LaSc$_2$Ga$_2$N$_5$ (space group R$\bar{3}$m, no. 166)
functional: PET-OMAD-S (machine-learned potential)
K$_0$: 192 GPa

Hg$_4$Be$_3$Se$_2$Te$_5$ (space group R3m, no. 160)
functional: HSE06
enthalpy of formation: -0.30 eV/atom

Ta4CN (space group C2/m)
functional: r²SCAN
electrical resistivity at 300 K: 16.8 μΩ cm

Sr$_2$LaTaSe$_6$ (space group R$\bar{3}$, no. 148)
functional: r2SCAN+D3(BJ)-ATM
remark: doubtful
ε$_∞$ (isotropic average): 8.641
polarization-averaged long-wavelength refractive index: 2.940